Calculated properties

VSn2TaSe8 (space group P2/m, no. 10), Sb_Se (next to 1 Sn and 2 Ta), 1 in 16 / rVV10 / density of states within about 0.4 eV of the Fermi level: 0.433 states/eV per atom / spin polarisation near the Fermi level: 25.50 % / net spin moment of the cell: 2.243 μB / largest spin moment on one atom: 1.182 μB
Au2Cu2Sn (space group I4mm, no. 107), V_Cu^{0} (9-fold site), 25-atom cell / DFT-r2SCAN / mean outward shift of the defect site's first shell of neighbours: -0.044 Å / largest shift of a host atom: 0.093 Å
BiSbSeTe2 (space group R3m), sheet, 1 layer / rev-vdW-DF2 (remark: doubtful) / electron affinity: 4.97 eV
WMoSSe3 (space group P2/m, no. 10) / r²SCAN+D3(BJ) / hole mass (harmonic mean over directions): 0.891 m_e
AuSn2Sb (11-20) surface (space group R3m, no. 160), 4.1 Å film / DFT-HSE06 (remark: doubtful: it includes the strain energy of another functional's geometry) / surface energy: 0.35 J/m2
Fe5Sn (space group P-3m1, no. 164), Sn_Fe^{0} (next to 8 Fe and 3 Sn), 36-atom cell, Sn-rich / DFT-PBEsol / defect formation energy: 1.75 eV
Pd2Si (space group P31m), Re substituting for Si (site 2 of 2), 1 in 9 / PET-OMAD-S (machine-learned potential) / substitution energy: 3.83 eV
MgPt8 (space group I4/mmm, no. 139), Ag_Pt (next to 1 Mg and 11 Pt), 1 in 24 / DFT (LDA) / density of states within about 0.4 eV of the Fermi level: 1.032 states/eV per atom